compound	case	theory	remark	ionization energy I at the face with positive polarization charge [eV]	E_vac − E_VBM at the negative polar surface [eV]	electron affinity (EA) on the face with positive polarisation charge [eV]	Eea (negatively polarised face) [eV]	theoretical E_gap (counting any surface states) [eV]
freestanding (100)-oriented Hf₀.₅Zr₀.₅O₂ thin film 6 cation layers thick, cut from the ferroelectric orthorhombic Pca2_1 phase	[001] polar axis, layer-by-layer Hf/Zr ordering, biaxial strain ε = +3%, adsorbate-free	HSE06 on r²SCAN+rVV10 geometries	not checked against measurements; it may have no barrier to the lower form; only metastable; the k-mesh can miss a band edge	8.19	7.67	3.58	3.06	4.6